Calculated properties

At the r2SCAN+rVV10 level, antipolar orthorhombic (Pbca) ZrO2 doped with 3.12 cat.% Ca, charge-compensated by oxygen vacancies on 1.56% of the O sites (epitaxially strained to the (001) plane of the polar phase at +2% biaxial strain, in its own lowest-energy orientation, single Zr31CaO63 SQS) (remark: not checked against measurements) shows an energy relative to the polar orthorhombic Pca2_1 film of -22.8 meV per formula unit. At the DD-RSH-CAM level, Ce on Zr's site in monoclinic ZrO2 (P21/c) (remark: less sure for a partly filled d or f shell; the carriers may be the host's own; a charge may not be stable; not checked against measurements) shows an E(0/2+) - E_VBM of 1.23 eV and an E_CBM - E(0/2+) of 5.06 eV. According to scalar-relativistic CCSD(T), the Be + Kr system (two neutral atoms in free space) (different orbitals for different spins, lowest state found) (remark: unlike r2SCAN's) has a twice the total spin projection (2S_z) at 0.1 Å of 0.00, a twice the total spin projection (2S_z) at 0.4 Å of 0.00, a twice the total spin projection (2S_z) at 0.45 Å of 0.00, a twice the total spin projection (2S_z) at 0.5 Å of 0.00 and a twice the total spin projection (2S_z) at 0.6 Å of 0.00. At the optB88-vdW//r2SCAN+rVV10 level, the reaction O-H* + Ru(tmm)(CO)3 → O-Ru(CO)3(tmm·H)* (Ru(tmm)(CO)3 = tricarbonyl(trimethylenemethane)ruthenium) at a full inhibitor layer of 3-hexyne (bound by hexyne + H* → C6H11*; 2.7 per nm²) on a-MoO3 with 4.1 OH/nm² (Mo native oxide model) (A = 1.46 nm² per cell) (remark: not checked against measurements; a structure isn't fully relaxed; from a constrained structure, not a true saddle; one patch of a glass that a learned potential made) shows an apparent activation energy relative to the separated reactants of 1.37 eV, an activation energy from the adsorbed state of 2.08 eV and a ΔE_TS = E_TS(with inhibitor) − E_TS(without inhibitor), best site on each surface of 1.38 eV. According to LAK ΔSCF on r2SCAN geometries, a Zn atom (neighbours O at 1.91, 1.94, 2.01 and 2.06 Å; nearest metal Zn at 2.66 Å) in amorphous In-Zn oxide (In:Zn = 1:3) (defect-free, quenched sample 3) (remark: not checked against measurements; a learned potential made the glass) has a Zn 2p core-level binding energy shift relative to the Zn average in the defect-free film of -0.45 eV. According to binary-encounter-Bethe (BEB) theory on Hartree-Fock orbitals with an ωB97M-V threshold, gaseous BMeI (name: iodo(methyl)boron) (remark: not checked against measurements) has an electron-impact total ionization cross section (TICS) at 50 eV of 10.1 Å², an electron-impact total ionization cross section (TICS) at 70 eV of 10.2 Å², an electron-impact total ionization cross section (TICS) at 100 eV of 9.46 Å², an electron-impact total ionization cross section (TICS) at 200 eV of 7.04 Å², an electron-impact total ionization cross section (TICS) at 500 eV of 3.93 Å² and an electron-impact total ionization cross section (TICS) at 1000 eV of 2.34 Å². According to rev-vdW-DF2//r2SCAN+rVV10, the reaction Al(C2H5)* + F* + Zn(C2H5)2(g) → Al(C2H5)2* + ZnF(C2H5)(g) at the added Al atom (originally bonded to 5 F) on α-AlF3(01-12) carrying one AlF3 adspecies (surface area of 1.92 nm² per cell) (remark: not checked against measurements; a state may be metastable) has an energy of reaction for ligand uptake of 1.00 eV. At the r2SCAN+rVV10//rev-vdW-DF2 level, the reaction Ir(cyclo[C(CHCH3)CHCHCHCH])(cod)* → Ir(cod)* + cyclo[C(CHCH3)CHCHCHCH]* on Al/Ir-terminated IrAl(110) (cod: 1,5-cyclooctadiene) (remark: this method puts whole depositions too far uphill) shows a reaction energy for separately adsorbed reactants and products of -1.06 eV. According to PBE0-D3(BJ)//ωB97X-D3(BJ), the gas-phase ion-pair formation e⁻ + WCl5(OMe2) → WCl5⁻ + Me2O⁺ + e⁻ (remark: not checked against measurements) has a thermodynamic energy threshold E_thr at 0 K of 7.05 eV. According to RPBE//rev-vdW-DF2, SiH3N(CH3)2 adsorbed on Ni-terminated δ-Ni2Si(100) (axes b < a < c) precovered with 1.3 iPr-amd per nm² (1.57 nm² cell, iPr-amd: N,N'-diisopropylacetamidinate) (remark: the same calculation in rev-vdW-DF2 missed its lab check on clean surfaces; the surface itself rearranges; the layer rearranges into a higher form than its reference, and a lower one may exist) has an adsorption energy ΔE_ads (exothermic negative) of -0.54 eV. According to r²SCAN, an O atom (bonded to 1 Ga and 2 Zn; 3.39 Å from the defect) at an O vacancy (charge 0; the missing O was bonded to 2 In and 1 Ga; nearest metals Ga at 1.8 Å, In at 1.8 Å, In at 2.7 Å, Ga at 2.9 Å and Zn at 3.3 Å) in low-density amorphous structure of InGaZnO4 at 5.53 grams per cubic centimetre (remark: not checked against measurements; a learned potential made the glass; with the core hole its sign may differ) has an O 1s XPS binding energy shift (initial-state approximation) referenced to the mean of all O sites in the defect-free film of -0.37 eV and an initial-state O 1s core-level binding energy shift relative to the same atom in the defect-free structure of -0.25 eV. According to ωB97X-D3(BJ), the product complex for the gas-phase protonolysis reaction WCl5 + N2H4 → W(NH2NH)Cl4 + HCl (2S+1 = 2) has a W–Cl distance (bond broken in the reaction) of 4.51 angstrom, a Mayer bond index of the W-Cl bond that the reaction cleaves of 0.00, a H–N distance (bond broken in the reaction) of 1.93 angstrom, a Mayer bond index of the H-N bond that the reaction cleaves of 0.04, a W–N distance (bond formed in the reaction) of 2.01 angstrom and a tungsten-nitrogen bond order from Mayer analysis for the bond that the reaction forms of 1.50. At the r2SCAN-D4//PBE0-D3(BJ) level, the gas-phase reaction Cu(hfac)2 → Cu(hfac) + hfac (hfac: hexafluoroacetylacetonato) (remark: not checked against measurements) shows a BDE at 298 K of 347.7 kJ mol⁻¹. At the r2SCAN+rVV10 level, H2 adsorbed on a full inhibitor layer of acetic acid (bound by AcOH + OH* → C2H3O2* + H2O; 3.9 per nm²) on amorphous Ta2O5 with 4.7 OH per 100 Å² of surface (A = 1.27 nm² per cell) (remark: one patch of a glass that a learned potential made; the reference surface relaxed to a lower form; the slab has a lower form) shows a difference in cell dipole moment, after minus before adsorption (positive if its positive end points outward) of 0.01 e Å, a zero-point energy correction to the adsorption energy of 0.05 eV and a harmonic adsorption entropy at 250 °C and 1 bar of -74 J/(mol K). According to CCSD(T)//PBE0-D3(BJ), the gas-phase reaction Al(iPr)3 + H2O → Al(iPr)2(OH) + C3H8 (remark: not checked against measurements; the reactants first form a complex; the barrier from the reactants' complex may be much higher) has a single-step enthalpy barrier at 298 K from separated reactants of -18.6 kJ mol⁻¹. At the r2SCAN with semicore states level, an O atom (bonded to 2 In, 1 Ga and 1 Zn at 1.89 to 2.49 Å) in amorphous multicomponent oxide with In, Ga and Zn cations in a mole ratio of 2:1:1 (defect-free, melt-quenched sample 7) (remark: such values missed their lab check; a learned potential made the glass) shows a NQCC C_Q for ¹⁷O of 5.00 MHz.